First-principles data

| crystal | symmetry | method | result |
|---|---|---|---|
| Ti3SiCN | P-3m1 | r2SCAN | elastic stiffness constant C11 379 GPa; elastic stiffness constant C12 97.7 GPa; elastic stiffness constant C13 126 GPa; elastic stiffness constant C33 395 GPa; elastic stiffness constant C44 167 GPa; elastic stiffness constant C14 1.5 GPa |
| Sc3Ru3SiP2 | P-62m | r2SCAN | formation enthalpy -1.26 eV/atom |
| Cu2MgMn4(PO4)6 | P1 | r2SCAN+U shifted to the HSE06 gap | static refractive index n(0) 1.81; ε_∞ 3.28; real refractive index (589 nm) 1.88; birefringence Δn at long wavelengths 0.146; refractive-index anisotropy at 589 nm 0.166; reciprocal dispersive power 13 |
| Sr2Pt4SnSi3 | P-4m2 | r2SCAN | reflectivity at 450 nm 54 %; reflectivity at 550 nm 62 %; reflectivity at 633 nm 64 %; reflectivity at 650 nm 64 % |
| AgBiSnSe4 | Imma | r2SCAN+rVV10 | EFG V_zz (Sn) -6.13 ×10²¹ V/m²; quadrupole asymmetry parameter for tin 0.29 |
| SnGeO3 | P2_1/c | r2SCAN+rVV10 | Ge–O nearest-neighbor distance 1.75 Å; Sn–O nearest-neighbor distance 2.15 Å |
| BiCd3GaO6 | R3m | r2SCAN | m_e* 0.37 m₀ |
| C30H30Er2N2O16 | P-1 | r2SCAN+rVV10 | average QTAIM atomic volume of N 11.3 Å³; average QTAIM atomic volume of H 5.6 Å³; average QTAIM atomic volume of Er 12.1 Å³; average QTAIM atomic volume of C 9.2 Å³; average QTAIM atomic volume of O 15.7 Å³ |